Computed values

At the transition-state theory on rev-vdW-DF2//r²SCAN+rVV10 level, (cyclopentadienyl)tris(dimethylamido)hafnium adsorbed on a full inhibitor layer of trimethoxy(propyl)silane (bound by Si(nPr)(OMe)3 + H* → SiC5H13O2* + CH4O; 2.8 per nm²), less one molecule per cell, on OH-terminated amorphous SiO₂ (4.1 OH nm⁻²) (slab cell with a surface area of 1.45 nm²) (remark: not checked against measurements; one patch of a glass that a learned potential made; the adsorbed precursor has a lower state, perhaps behind a barrier; the slab has a lower form; with estimated vibrations) shows an Arrhenius activation energy of molecular desorption at 250 °C of 0.74 eV, a log10 of the rate coefficient for molecular desorption in s⁻¹ at 150 °C of 10.3 and a log10 of the rate coefficient for molecular desorption in s⁻¹ at 250 °C of 12.0.
According to transition-state theory on rev-vdW-DF2//r²SCAN+rVV10, the reaction [C4H4N]* + Ru(tmm)(CO)3 → [C4H4N]Ru(tmm)(CO)2* + CO (Ru(tmm)(CO)3 = tricarbonyl(trimethylenemethane)ruthenium) at a full inhibitor layer of pyrrole (bound by pyrrole → C4H4N* + ½ H2; 3.9 per nm²), less one molecule per cell, on TiN(100) (clean surface) (1.78 nm² supercell, gas pressure 10 Pa) (remark: not checked against measurements; an unconfirmed saddle; with estimated vibrations) has an Arrhenius parameter Ea for the rate constant from the adsorbed state at 250 °C of 1.73 eV, a log10 of the rate constant from the adsorbed state in s⁻¹ at 250 °C of -3.6, a log10 kr (reverse reaction, kr in s⁻¹) at 250 °C of 11.0 and a log10 γ (γ = reaction probability per collision) at 250 °C of -13.0.